Calculations on tetragonal Mg<sub>3</sub>SbP (space group P4/nmm, tetragonal) with r2SCAN+rVV10 yield a ρ<sub>calc</sub> of 3.21 g/cc, a formation energy with respect to competing phases of 133 meV/atom and a cohesive energy of the solid of 2.88 eV atom⁻¹.
With r2SCAN+rVV10, we obtain for triclinic Sn<sub>2</sub>(PO<sub>4</sub>)Cl (tin(II) chloride phosphate) (space group P-1, triclinic) a ρ<sub>calc</sub> of 4.23 g/cc, a formation energy with respect to competing phases of 7 meV/atom and a cohesive energy of the solid of 4.78 eV atom⁻¹.
With r2SCAN+rVV10, we obtain for orthorhombic Ti<sub>2</sub>Ni<sub>3</sub>Bi<sub>3</sub> (space group Cmcm, orthorhombic) a net magnetization of 0.1 μB per atom.
Calculations on Zn3AlCrN4 (space group P3m1) with r2SCAN (remark: the magnetic order is undecided) yield a net magnetization of 0.3 μB per atom.
With r2SCAN, we obtain for tetragonal TbV<sub>4</sub>Fe<sub>8</sub> (space group I4/mmm, tetragonal) a ρ<sub>calc</sub> of 7.63 g/cc, a formation energy with respect to competing phases of 76 meV/atom and a total DOS at the Fermi energy of 0.54 per eV per atom.
Calculations on trigonal Al<sub>3</sub>C<sub>2</sub> (space group P-3m1, trigonal) with r2SCAN yield an average volume per atom of 12 A^3/atom.
With vdW-DF3-opt2, we obtain for trigonal GeSbTe (space group P-3m1, trigonal) a formation energy per atom of 0.0 eV atom⁻¹.
With SCAN, we obtain for cubic LaCrGa<sub>3</sub> (space group Pm-3m, cubic) a formation energy per atom of -0.4 eV atom⁻¹.
With PBE0, we obtain for Mn2FeWO6 (space group R3) (remark: the magnetic order is undecided) a largest atom-resolved magnetic moment of 4.19 Bohr magnetons, a saturation magnetization of 0.41 T and an energetic preference for ferromagnetism over the lowest-lying alternative ordering of -35 meV per magnetic atom.
Calculations on Cu2ZrGeO6 (space group C2/m) with r2SCAN yield a net magnetization of 0.0 μB per atom.
With LAK, we obtain for cubic Zn<sub>3</sub>Al<sub>2</sub>Si<sub>3</sub>P<sub>8</sub> (space group I-43m, cubic) an average volume per atom of 20 A^3/atom.
With r2SCAN, we obtain for trigonal Cd<sub>2</sub>Sb<sub>2</sub>O<sub>7</sub> (cadmium pyroantimonate) (space group P3<sub>1</sub>21, trigonal) a formation energy per atom of -1.5 eV atom⁻¹.
With r2SCAN+rVV10, we obtain for monoclinic WMoO<sub>5</sub> (space group P2<sub>1</sub>/c, monoclinic) an average volume per atom of 11 A^3/atom.
With r2SCAN, we obtain for Mo4C (space group P2/m) an average volume per atom of 14 A^3/atom.
Calculations on monoclinic ordered Hf<sub>0.5</sub>Ti<sub>0.5</sub>O<sub>2</sub> (space group P2<sub>1</sub>/c, monoclinic) with r2SCAN+U yield an average volume per atom of 11 A^3/atom.
Calculations on hexagonal ScW<sub>2</sub>Re<sub>2</sub>C<sub>4</sub> (space group P6<sub>3</sub>mc, hexagonal) with r2SCAN yield a critical strain at the ideal tensile strength of 13 % and an ideal tensile strength in the [001] direction of 56.4 GPa.